Within r2SCAN, Pd_i in amorphous Ti$_{37}$Al$_{27}$C$_{36}$ (geometry-optimized from the largest cavities, site average) (remark: a learned potential made the glass) is found to have a magnetic moment of Pd at the saddle point of the lowest-barrier hop of 0.0 Bohr magnetons and a Pd nearest-neighbor distance in the transition state of the easiest hop of 2.33 angstrom.